Simulation summary

[r2SCAN+rVV10] Sn5Te6 (R-3m): colour CIELAB (b*) = 5
[r²SCAN] Al4RhNi3 (P4/mmm): colour CIELAB (b*) = -1
[r²SCAN] Ca2Ir2O7 (Fd-3m): colour CIELAB (L*) = 36, colour CIELAB (a*) = 29, colour CIELAB (b*) = 2, colour CIELAB (C*) = 29
[r²SCAN] Al2NiFe (P4/mmm): colour CIELAB (b*) = 8, colour CIELAB (C*) = 8
[r2SCAN+rVV10] NiCa (R-3m): colour CIELAB (C*) = 5
[r²SCAN] Au2Ag (Immm): colour CIELAB (a*) = 3